r2SCAN+U run on Cu1 O11 V4 in Cm (remark: not an altermagnet) finished: transport spin polarization for the optimal current direction = 0.00 %, largest altermagnetic band splitting = 0.00 eV, avg. altermagnetic splitting ΔE_avg = 0.000 eV
r²SCAN run on C5 Ca4 Co2 Ni1 in C2/m (remark: not an altermagnet) finished: transport spin polarization for the optimal current direction = 0.00 %, largest altermagnetic band splitting = 0.00 eV, avg. altermagnetic splitting ΔE_avg = 0.000 eV
r²SCAN run on Fe4 Ni15 Si1 in P4/mmm (remark: not an altermagnet) finished: transport spin polarization for the optimal current direction = 0.00 %, largest altermagnetic band splitting = 0.00 eV, avg. altermagnetic splitting ΔE_avg = 0.000 eV
r2SCAN+U run on SnV6O12 in R-3 (remark: not an altermagnet) finished: transport spin polarization for the optimal current direction = 0.00 %, largest altermagnetic band splitting = 0.00 eV, avg. altermagnetic splitting ΔE_avg = 0.000 eV